Calculated properties

transfer of CH3CH(CH2)CH3 from adsorbed Al(CH3CH(CH2)CH3)Br to the Al-terminated Al3Ti(110) surface leaving adsorbed AlBr
functional: harmonic transition-state theory on rev-vdW-DF2
remark: this method missed its lab check on barriers
log10 of the rate constant of the forward reaction in s⁻¹ at 200 °C: 7.8
log10 of the rate constant of the forward reaction in s⁻¹ at 300 °C: 8.6
log10 of the rate constant of the forward reaction in s⁻¹ at 400 °C: 9.1
log10 of the reverse rate constant in s⁻¹ at 300 °C, per site at unit coverages: 12.7

fragmentation of adsorbed Al(CH3)2ClI into Al(CH3)ClI and CH3 adspecies on Al-terminated Al3Ta(110)
functional: harmonic transition-state theory on optB88-vdW//rev-vdW-DF2
remark: the same calculation in rev-vdW-DF2 missed its lab check on barriers; the barrier may be too low, as DFT didn't follow the whole path
log10 of the rate constant of the forward reaction in s⁻¹ at 200 °C: 1.1
log10 of the rate constant of the forward reaction in s⁻¹ at 300 °C: 2.9
log10 of the rate constant of the forward reaction in s⁻¹ at 400 °C: 4.2
log10 of the reverse rate constant in s⁻¹ at 300 °C, per site at unit coverages: -0.1

reaction Ir(cyclo[CCH2CH2CHCHCH2CH2CH])* → Ir* + cyclo[CCH2CH2CHCHCH2CH2CH]* on Ir(111) precovered with 3.9 C per nm², 1.03 nm² of surface per periodic cell
functional: harmonic transition-state theory on RPBE//rev-vdW-DF2
remark: the layer rearranges into a higher form than its reference, and a lower one may exist; the search may have missed a lower arrangement of the layer; a lower path may have been missed; DFT didn't follow the whole path
log10 of the rate constant of the forward reaction in s⁻¹ at 200 °C: -17.6
log10 of the rate constant of the forward reaction in s⁻¹ at 300 °C: -12.3
log10 of the rate constant of the forward reaction in s⁻¹ at 400 °C: -8.6
log10 of the reverse rate constant in s⁻¹ at 300 °C, per site at unit coverages: 6.8

the reaction CH2CH* + O* → C2H2* + OH* on Cu(111)
functional: harmonic transition-state theory on RPBE//rev-vdW-DF2
log10 of the site-normalized forward rate constant in s⁻¹ at unit coverages, 200 °C: 4.5
log10 of the site-normalized forward rate constant in s⁻¹ at unit coverages, 300 °C: 5.9
log10 of the site-normalized forward rate constant in s⁻¹ at unit coverages, 400 °C: 7.0
log10 of the reverse rate constant in s⁻¹ at 300 °C, per site at unit coverages: 2.2

SiBr2CH3* fragmentation step giving CH3* + SiBr2* on an Mo(110) slab
functional: harmonic transition-state theory on rev-vdW-DF2
remark: this method missed its lab check on barriers; the path may rise further; only an estimate, as no saddle converged; further bonds break past the saddle
log10 of the rate constant of the forward reaction in s⁻¹ at 200 °C: 11.0
log10 of the rate constant of the forward reaction in s⁻¹ at 300 °C: 11.2
log10 of the rate constant of the forward reaction in s⁻¹ at 400 °C: 11.3
log10 of the reverse rate constant in s⁻¹ at 300 °C, per site at unit coverages: -1.3

reaction Ru(EtCp)(dmpd)* → Ru(CH3C(CH)CHC(CH2)CH3)(EtCp)* + H* on Ru(0001), dmpd: 2,4-dimethylpentadienyl
functional: harmonic transition-state theory on rev-vdW-DF2
remark: this method missed its lab check on barriers; an adsorbed state has a lower form, perhaps behind a barrier
log10 of the rate constant of the forward reaction in s⁻¹ at 200 °C: 10.8
log10 of the rate constant of the forward reaction in s⁻¹ at 300 °C: 11.2
log10 of the rate constant of the forward reaction in s⁻¹ at 400 °C: 11.5

dissociation of adsorbed BCl3 into adsorbed BCl2 and Cl on Rh(211)
functional: harmonic transition-state theory on optB88-vdW//rev-vdW-DF2
remark: the same calculation in rev-vdW-DF2 missed its lab check on barriers
log10 of the rate constant of the forward reaction in s⁻¹ at 200 °C: 12.1
log10 of the rate constant of the forward reaction in s⁻¹ at 300 °C: 12.2
log10 of the rate constant of the forward reaction in s⁻¹ at 400 °C: 12.3
log10 of the reverse rate constant in s⁻¹ at 300 °C, per site at unit coverages: 3.9
log10 of the fraction of gas-phase collisions with the surface that lead to reaction at 300 °C: 0.0

MoOCl4* → MoCl4* + O* on the Si-terminated Mo3Si(110) surface
functional: harmonic transition-state theory on rev-vdW-DF2
remark: this method missed its lab check on barriers
log10 of the rate constant of the forward reaction in s⁻¹ at 200 °C: 8.1
log10 of the rate constant of the forward reaction in s⁻¹ at 300 °C: 8.9
log10 of the rate constant of the forward reaction in s⁻¹ at 400 °C: 9.6
log10 of the reverse rate constant in s⁻¹ at 300 °C, per site at unit coverages: 7.6
log10 of the fraction of gas-phase collisions with the surface that lead to reaction at 300 °C: 0.0

O–Si bond scission of SiO* to O* + Si* over the Si termination of tetragonal WSi2(112)
functional: harmonic transition-state theory on r²SCAN+rVV10//rev-vdW-DF2
remark: the same calculation in rev-vdW-DF2 missed its lab check on barriers
log10 of the rate constant of the forward reaction in s⁻¹ at 200 °C: 9.1
log10 of the rate constant of the forward reaction in s⁻¹ at 300 °C: 9.7
log10 of the rate constant of the forward reaction in s⁻¹ at 400 °C: 10.1
log10 of the fraction of gas-phase collisions with the surface that lead to reaction at 300 °C: 0.0

loss of one H atom from adsorbed CH3CNCH3 to the Ni/Si-terminated NiSi(111) surface, leaving CH3CNCH2* and H*
functional: harmonic transition-state theory on optB88-vdW//rev-vdW-DF2
remark: the same calculation in rev-vdW-DF2 missed its lab check on barriers; the surface itself rearranges
log10 of the rate constant of the forward reaction in s⁻¹ at 200 °C: -1.5
log10 of the rate constant of the forward reaction in s⁻¹ at 300 °C: 0.8
log10 of the rate constant of the forward reaction in s⁻¹ at 400 °C: 2.5
log10 of the reverse rate constant in s⁻¹ at 300 °C, per site at unit coverages: 2.1

dissociation of adsorbed SiBr into adsorbed Br and adsorbed Si on the Si-terminated NbSi2(10-12) surface
functional: harmonic transition-state theory on optB88-vdW//rev-vdW-DF2
remark: the same calculation in rev-vdW-DF2 missed its lab check on barriers; no saddle, as the path falls straight to the products
log10 of the rate constant of the forward reaction in s⁻¹ at 200 °C: 6.8
log10 of the rate constant of the forward reaction in s⁻¹ at 300 °C: 7.8
log10 of the rate constant of the forward reaction in s⁻¹ at 400 °C: 8.5
log10 of the reverse rate constant in s⁻¹ at 300 °C, per site at unit coverages: 6.1

acetylacetonate dissociation into CH3CCHC(CH3)O and O on the Al/Ir-terminated (110) surface of IrAl, acac: acetylacetonate
functional: harmonic transition-state theory on rev-vdW-DF2
remark: this method missed its lab check on barriers
log10 of the rate constant of the forward reaction in s⁻¹ at 200 °C: 9.6
log10 of the rate constant of the forward reaction in s⁻¹ at 300 °C: 10.2
log10 of the rate constant of the forward reaction in s⁻¹ at 400 °C: 10.6
log10 of the reverse rate constant in s⁻¹ at 300 °C, per site at unit coverages: 6.8

reaction Cu(hfac)(vtms)* → Cu(CF3C(O)CC(CF3)O)(vtms)* + H* on Al-terminated θ-CuAl2(001), hfac: hexafluoroacetylacetonate, vtms: vinyltrimethylsilane, SiC5H12
functional: harmonic transition-state theory on rev-vdW-DF2
remark: this method missed its lab check on barriers; it probably has a faster way to split
log10 of the rate constant of the forward reaction in s⁻¹ at 200 °C: -3.1
log10 of the rate constant of the forward reaction in s⁻¹ at 300 °C: -0.3
log10 of the rate constant of the forward reaction in s⁻¹ at 400 °C: 1.7
log10 of the reverse rate constant in s⁻¹ at 300 °C, per site at unit coverages: 2.0
log10 of the fraction of gas-phase collisions with the surface that lead to reaction at 300 °C: 0.0

reaction BC* → B* + C* on Si-terminated C54-TiSi2(111)
functional: harmonic transition-state theory on optB88-vdW//rev-vdW-DF2
remark: the same calculation in rev-vdW-DF2 missed its lab check on barriers; the saddle has no imaginary mode on a rigid slab; the surface itself rearranges
log10 of the rate constant of the forward reaction in s⁻¹ at 200 °C: -4.3
log10 of the rate constant of the forward reaction in s⁻¹ at 300 °C: -1.3
log10 of the rate constant of the forward reaction in s⁻¹ at 400 °C: 0.9

reaction Al(iPr-amd)Cl2* → Al(iPr-amd)Cl* + Cl* on Al/Co-terminated CoAl(110), iPr-amd: N,N'-diisopropylacetamidinate
functional: harmonic transition-state theory on rev-vdW-DF2
remark: this method missed its lab check on barriers; the program warned about an electronic state
log10 of the rate constant of the forward reaction in s⁻¹ at 200 °C: 11.3
log10 of the rate constant of the forward reaction in s⁻¹ at 300 °C: 11.5
log10 of the rate constant of the forward reaction in s⁻¹ at 400 °C: 11.7
log10 of the reverse rate constant in s⁻¹ at 300 °C, per site at unit coverages: 4.0

reaction SiN(C(CH3)(NCH3))(CH3)* → Me-amd* + Si* on Si-terminated MnP-type RhSi(011) (axes b < a < c), Me-amd: N,N'-dimethylacetamidinate
functional: harmonic transition-state theory on r²SCAN+rVV10//rev-vdW-DF2
remark: the same calculation in rev-vdW-DF2 missed its lab check on barriers
log10 of the rate constant of the forward reaction in s⁻¹ at 200 °C: 1.9
log10 of the rate constant of the forward reaction in s⁻¹ at 300 °C: 3.7
log10 of the rate constant of the forward reaction in s⁻¹ at 400 °C: 5.0
log10 of the reverse rate constant in s⁻¹ at 300 °C, per site at unit coverages: 5.2

loss of one Br atom from adsorbed Al(CH3)2Br to the Al/Sc-terminated Al3Sc(111) surface, leaving Al(CH3)2* and Br*
functional: harmonic transition-state theory on r²SCAN+rVV10//rev-vdW-DF2
remark: the same calculation in rev-vdW-DF2 missed its lab check on barriers; the saddle is mainly another motion than the bond's breaking
log10 of the rate constant of the forward reaction in s⁻¹ at 200 °C: 10.2
log10 of the rate constant of the forward reaction in s⁻¹ at 300 °C: 10.6
log10 of the rate constant of the forward reaction in s⁻¹ at 400 °C: 10.8
log10 of the reverse rate constant in s⁻¹ at 300 °C, per site at unit coverages: 8.0
log10 of the fraction of gas-phase collisions with the surface that lead to reaction at 300 °C: 0.0

loss of one F atom from adsorbed TiNF2 to the N/Ti-terminated TiN(100) surface, leaving TiNF* and F*
functional: harmonic transition-state theory on optB88-vdW//rev-vdW-DF2
remark: the same calculation in rev-vdW-DF2 missed its lab check on barriers
log10 of the rate constant of the forward reaction in s⁻¹ at 200 °C: -8.4
log10 of the rate constant of the forward reaction in s⁻¹ at 300 °C: -4.7
log10 of the rate constant of the forward reaction in s⁻¹ at 400 °C: -2.1
log10 of the reverse rate constant in s⁻¹ at 300 °C, per site at unit coverages: 4.5

dissociation of adsorbed CH3I into adsorbed CH3 and an adsorbed I atom on Ni-terminated δ-Ni2Si(100) (axes b < a < c)
functional: harmonic transition-state theory on rev-vdW-DF2
remark: this method missed its lab check on barriers
log10 of the rate constant of the forward reaction in s⁻¹ at 200 °C: 7.7
log10 of the rate constant of the forward reaction in s⁻¹ at 300 °C: 8.6
log10 of the rate constant of the forward reaction in s⁻¹ at 400 °C: 9.2
log10 of the reverse rate constant in s⁻¹ at 300 °C, per site at unit coverages: -1.6
log10 of the fraction of gas-phase collisions with the surface that lead to reaction at 300 °C: 0.0

the reaction Al(C2H5)3* → Al(C2H5)2* + C2H5* on Al/Ni-terminated NiAl(110) precovered with 6.4 CO per nm², 0.94 nm² cell
functional: harmonic transition-state theory on rev-vdW-DF2
remark: this method missed its lab check on clean surfaces' barriers; the saddle has no imaginary mode on a rigid slab; may be too fast, as any rise to the separated fragments isn't counted
log10 of the rate constant of the forward reaction in s⁻¹ at 200 °C: 7.5
log10 of the rate constant of the forward reaction in s⁻¹ at 300 °C: 8.0
log10 of the rate constant of the forward reaction in s⁻¹ at 400 °C: 8.4
log10 γ (reaction probability per gas-phase collision with the surface, no blocking by the layer, 300 °C): -4.1

PF_ads → F_ads + P_ads on the (0001) surface of cobalt
functional: harmonic transition-state theory on optB88-vdW//rev-vdW-DF2
remark: the same calculation in rev-vdW-DF2 missed its lab check on barriers
log10 of the rate constant of the forward reaction in s⁻¹ at 200 °C: 6.0
log10 of the rate constant of the forward reaction in s⁻¹ at 300 °C: 7.2
log10 of the rate constant of the forward reaction in s⁻¹ at 400 °C: 8.1
log10 of the reverse rate constant in s⁻¹ at 300 °C, per site at unit coverages: 5.5

the reaction Al(N(CH3)2)Cl* → Al(N(CH3)2)* + Cl* on Al-terminated RuAl(100)
functional: harmonic transition-state theory on rev-vdW-DF2
remark: this method missed its lab check on barriers
log10 of the rate constant of the forward reaction in s⁻¹ at 200 °C: 8.1
log10 of the rate constant of the forward reaction in s⁻¹ at 300 °C: 8.8
log10 of the rate constant of the forward reaction in s⁻¹ at 400 °C: 9.4
log10 of the reverse rate constant in s⁻¹ at 300 °C, per site at unit coverages: 10.0

CH2CC* + O* -> CHCC* + OH* on Ni (111)
functional: harmonic transition-state theory on optB88-vdW//rev-vdW-DF2
remark: the same calculation in rev-vdW-DF2 missed its lab check on barriers
log10 of the site-normalized forward rate constant in s⁻¹ at unit coverages, 200 °C: 0.1
log10 of the site-normalized forward rate constant in s⁻¹ at unit coverages, 300 °C: 2.4
log10 of the site-normalized forward rate constant in s⁻¹ at unit coverages, 400 °C: 4.0
log10 of the reverse rate constant in s⁻¹ at 300 °C, per site at unit coverages: 5.6

MoBr* + H* → Mo* + HBr* on an Si-terminated Mo5Si3(110) slab
functional: harmonic transition-state theory on rev-vdW-DF2
remark: this method missed its lab check on barriers; the saddle is mainly another motion than the bond's breaking
log10 of the site-normalized forward rate constant in s⁻¹ at unit coverages, 200 °C: -12.9
log10 of the site-normalized forward rate constant in s⁻¹ at unit coverages, 300 °C: -8.1
log10 of the site-normalized forward rate constant in s⁻¹ at unit coverages, 400 °C: -4.7
log10 of the reverse rate constant in s⁻¹ at 300 °C, per site at unit coverages: 12.5